First-principles data

According to PET-OMat-S (machine-learned potential), MoHfW₂Se₈ (space group P1) (remark: doubtful: it includes the strain energy of another functional's geometry) has a formation energy of -0.67 eV per atom.
At the DFT-PBEsol level, NiAgIn4 (space group I422) shows a formation energy of -0.06 eV per atom.